DFT results

A P–B defect pair (P_{Si}–B_{C}) in 4H-SiC (4H polytype, charge 0, C3v symmetry, atom: the defect's B, with 1 P and 3 Si as neighbours) was studied in RPBE at r²SCAN's lattice, where its largest wavenumber from the one-atom partial Hessian (rest of the lattice frozen) equals 814 1/cm.